Calculated properties

According to MACE-MPA-0 (machine-learned potential), TmZnIn in P6_3/mmc, no. 194 has a formation enthalpy of -0.41 eV atom⁻¹.
At the r2SCAN-L level, Y2CuGe6 in Amm2, no. 38 (+2% uniaxial strain along [010]) shows a computed band-gap energy of 0.00 eV.
At the MVS level, Au2CdSiS3Se in Cm shows a strong-absorption onset (α = 10 μm⁻¹) of 3.060 eV, a R(589 nm) of 22.48 %, an index of refraction at 589 nm of 2.803, an extinction coefficient κ (λ = 589 nm) of 0.023, an index of refraction at 193 nm of 2.177 and an extinction coefficient κ (λ = 193 nm) of 1.555.
At the WC level, LaY4 in R-3m, no. 166 shows a density of states N(E) averaged over approximately E_F ± 0.2 eV of 1.583 states/eV per atom.
At the r2SCAN+SOC level, HfZn3Ga3 in R-3m, no. 166 (-0.5% biaxial strain in the (0001) plane) shows a volume per atom of 17.5 Å³ per atom.
According to DFT-r2SCAN, CrSn2O6 in P4_2/mnm, no. 136 (remark: doubtful) has a R(589 nm) of 12.86 % and an extinction coefficient κ (λ = 589 nm) of 0.443.
At the DFT-PBEsol level, BaGeTeO6 in P-6c2 shows a formation enthalpy of -1.93 eV atom⁻¹.
According to SevenNet-l3i5 (machine-learned potential), Rb2CdSi in Cmcm, no. 63 has a volume per atom of 38.3 Å³ per atom.